compound & symmetry & functional & result & experiment \\
\hline
cubic NiCo7Si16 & Fm-3m, #225 & r2SCAN & proportion of the positive part of the thermal expansion coefficient α at room temperature cancelled by phonons with Grüneisen parameter γ < 0, from the r2SCAN functional 0.00 %; orientationally averaged coefficient of linear thermal expansion α_L at room temperature from fully quasiharmonic r²SCAN calculations 8.5 ×10⁻⁶ K⁻¹; absolute difference between the r2SCAN mean linear thermal expansion coefficient at room temperature and 21 × 10⁻⁶/K 12.8 ×10⁻⁶ K⁻¹ & - \\
eta-Mn3Mo3C & - & r2SCAN & proportion of the positive part of the thermal expansion coefficient α at room temperature cancelled by phonons with Grüneisen parameter γ < 0, from the r2SCAN functional 0.00 %; orientationally averaged coefficient of linear thermal expansion α_L at room temperature from fully quasiharmonic r²SCAN calculations 8.5 ×10⁻⁶ K⁻¹; Eα² at room temperature (Young's modulus E, mean linear CTE α from r2SCAN) 20.6 J/(m³ K²) & - \\
face-centered cubic Co & - & r2SCAN & proportion of the positive part of the thermal expansion coefficient α at room temperature cancelled by phonons with Grüneisen parameter γ < 0, from the r2SCAN functional 0.00 %; orientationally averaged coefficient of linear thermal expansion α_L at room temperature from fully quasiharmonic r²SCAN calculations 8.9 ×10⁻⁶ K⁻¹ & linear thermal expansion coefficient 12.3 10⁻⁶/K (β (fcc), polycrystal, 293 K, β-phase retained at room temperature) \\
orthorhombic Zn10YCa & Pmmm, #47 & r2SCAN & proportion of the positive part of the thermal expansion coefficient α at room temperature cancelled by phonons with Grüneisen parameter γ < 0, from the r2SCAN functional 0.00 %; orientationally averaged coefficient of linear thermal expansion α_L at room temperature from fully quasiharmonic r²SCAN calculations 20.8 ×10⁻⁶ K⁻¹; Eα² at room temperature (Young's modulus E, mean linear CTE α from r2SCAN) 45.8 J/(m³ K²) & - \\
cubic AlCo4Fe3 & Im-3m, #229 & r2SCAN & proportion of the positive part of the thermal expansion coefficient α at room temperature cancelled by phonons with Grüneisen parameter γ < 0, from the r2SCAN functional 0.00 %; orientationally averaged coefficient of linear thermal expansion α_L at room temperature from fully quasiharmonic r²SCAN calculations 8.7 ×10⁻⁶ K⁻¹ & - \\
SrLaMnNbO6 & Pc & r2SCAN & proportion of the positive part of the thermal expansion coefficient α at room temperature cancelled by phonons with Grüneisen parameter γ < 0, from the r2SCAN functional 0.00 %; orientationally averaged coefficient of linear thermal expansion α_L at room temperature from fully quasiharmonic r²SCAN calculations 8.8 ×10⁻⁶ K⁻¹ & - \\
monoclinic V3Te4 & C2/m, #12 & r2SCAN & proportion of the positive part of the thermal expansion coefficient α at room temperature cancelled by phonons with Grüneisen parameter γ < 0, from the r2SCAN functional 0.00 %; orientationally averaged coefficient of linear thermal expansion α_L at room temperature from fully quasiharmonic r²SCAN calculations 18.1 ×10⁻⁶ K⁻¹; absolute difference between the r2SCAN mean linear thermal expansion coefficient at room temperature and 21 × 10⁻⁶/K 4.6 ×10⁻⁶ K⁻¹ & - \\
tetragonal V2La3N6 & I4/mmm, #139 & r2SCAN & proportion of the positive part of the thermal expansion coefficient α at room temperature cancelled by phonons with Grüneisen parameter γ < 0, from the r2SCAN functional 0.00 %; orientationally averaged coefficient of linear thermal expansion α_L at room temperature from fully quasiharmonic r²SCAN calculations 9.5 ×10⁻⁶ K⁻¹ & - \\
tetragonal Ga8CuSc2 & P4/mmm, #123 & r2SCAN & proportion of the positive part of the thermal expansion coefficient α at room temperature cancelled by phonons with Grüneisen parameter γ < 0, from the r2SCAN functional 0.00 %; orientationally averaged coefficient of linear thermal expansion α_L at room temperature from fully quasiharmonic r²SCAN calculations 20.0 ×10⁻⁶ K⁻¹; Eα² at room temperature (Young's modulus E, mean linear CTE α from r2SCAN) 31.2 J/(m³ K²) & - \\
hexagonal Sn2GaFe3 & P6/mmm, #191 & r2SCAN & proportion of the positive part of the thermal expansion coefficient α at room temperature cancelled by phonons with Grüneisen parameter γ < 0, from the r2SCAN functional 0.00 %; orientationally averaged coefficient of linear thermal expansion α_L at room temperature from fully quasiharmonic r²SCAN calculations 13.0 ×10⁻⁶ K⁻¹; Eα² at room temperature (Young's modulus E, mean linear CTE α from r2SCAN) 23.1 J/(m³ K²) & - \\
hexagonal Ni2SbTe & P-6m2, #187 & r2SCAN & proportion of the positive part of the thermal expansion coefficient α at room temperature cancelled by phonons with Grüneisen parameter γ < 0, from the r2SCAN functional 0.00 %; orientationally averaged coefficient of linear thermal expansion α_L at room temperature from fully quasiharmonic r²SCAN calculations 15.9 ×10⁻⁶ K⁻¹ & - \\
orthorhombic CaScO4B & Pnma, #62 & r2SCAN & proportion of the positive part of the thermal expansion coefficient α at room temperature cancelled by phonons with Grüneisen parameter γ < 0, from the r2SCAN functional 2 %; orientationally averaged coefficient of linear thermal expansion α_L at room temperature from fully quasiharmonic r²SCAN calculations 10.2 ×10⁻⁶ K⁻¹ & - \\
hexagonal Ti3CdN2 & P63/mmc, #194 & r2SCAN & proportion of the positive part of the thermal expansion coefficient α at room temperature cancelled by phonons with Grüneisen parameter γ < 0, from the r2SCAN functional 0.00 %; orientationally averaged coefficient of linear thermal expansion α_L at room temperature from fully quasiharmonic r²SCAN calculations 8.1 ×10⁻⁶ K⁻¹ & - \\
orthorhombic ZnMg2SeS2 & Cmc21, #36 & r2SCAN & proportion of the positive part of the thermal expansion coefficient α at room temperature cancelled by phonons with Grüneisen parameter γ < 0, from the r2SCAN functional 25 %; orientationally averaged coefficient of linear thermal expansion α_L at room temperature from fully quasiharmonic r²SCAN calculations 6.3 ×10⁻⁶ K⁻¹; adiabatic-to-isothermal elastic relaxation strength at room temperature with the r2SCAN meta-GGA 3.73 parts per thousand & - \\
Pd2Zn & Pnma & r2SCAN & proportion of the positive part of the thermal expansion coefficient α at room temperature cancelled by phonons with Grüneisen parameter γ < 0, from the r2SCAN functional 0.00 %; orientationally averaged coefficient of linear thermal expansion α_L at room temperature from fully quasiharmonic r²SCAN calculations 15.2 ×10⁻⁶ K⁻¹ & - \\
orthorhombic Pb3GeO8 & Immm, #71 & r2SCAN & proportion of the positive part of the thermal expansion coefficient α at room temperature cancelled by phonons with Grüneisen parameter γ < 0, from the r2SCAN functional 9 %; orientationally averaged coefficient of linear thermal expansion α_L at room temperature from fully quasiharmonic r²SCAN calculations 7.0 ×10⁻⁶ K⁻¹; r2SCAN linear thermal expansion coefficient (LTEC) along the direction of maximum expansion at room temperature 9.0 ×10⁻⁶ K⁻¹; minimum principal CTE α_min at room temperature (r2SCAN) 3.5 ×10⁻⁶ K⁻¹; lowest axial thermal expansivity at room temperature from DFT with the r2SCAN functional 3.5 ×10⁻⁶ K⁻¹ & - \\